Calculated properties

compound & space group & case & functional & remark & result \\
\hline
AgPdCaSi$_{2}$ & #119 & - & DFT-PBEsol & - & bulk modulus 106 GPa \\
NbNiSn & F-43m & at 3 GPa & HSE12s & - & calculated band gap 0.00 eV \\
Mg$_{2}$CaAsP & #156 & (1,1) superlattice & PET-MAD-S 1.6 (machine-learned potential) & - & elastic Debye temperature 447.9 K \\
LaScGa2 & P4/mmm & - & optB88-vdW & without LO-TO splitting & top optical phonon 190 cm⁻¹ \\
WMo3Te8 & Imm2 & - & rVV10 & - & lowest optical phonon at the zone centre (negative if imaginary) 22.30 cm⁻¹ \\
Nd$_{3}$SnN & Pm$\bar{3}$m & - & DFT (r2SCAN) & - & density of states within about 0.2 eV of the Fermi level 1.321 states/eV per atom; spin polarisation near the Fermi level 80.51 %; largest spin moment on one atom 3.030 μB \\
AuNiRuV & #47 & at the lattice parameters of VRuPtAu & DFT-PBEsol & without LO-TO splitting & top optical phonon 205 cm⁻¹ \\
CuTaHf & #129 & - & hybrid DFT (HSE06) & - & volume 17.4 Å³ per atom \\
BiTlNa$_{2}$I$_{4}$Br$_{2}$ & #1 & - & DFT-PBEsol & - & energy of formation -1.04 eV per atom \\
AlIn$_{5}$P$_{4}$Sb$_{2}$ & #156 & under uniaxial strain of +0.75% in the [1$\bar{1}$00] direction & DFT-PBEsol & - & lowest optical phonon at the zone centre (negative if imaginary) 24.43 cm⁻¹ \\
Ga$_{2}$InBSb$_{4}$ & #6 & biaxially strained by +2% in the (001) plane & DFT (r2SCAN) & without LO-TO splitting & top optical phonon 483 cm⁻¹ \\
GeSi3 & Cmcm & -2.25% biaxial strain in the (001) plane & DFT (LDA) & - & energy relative to the unstrained cell 13.35 meV/atom; mean in-plane stress, positive in tension -4.639 GPa \\